Simulation summary

Task: estimate the TPSSh result for tetragonal MgCu₂SnTe₄ [I4̄2m].
Answer: calculated smallest direct gap 0.744 eV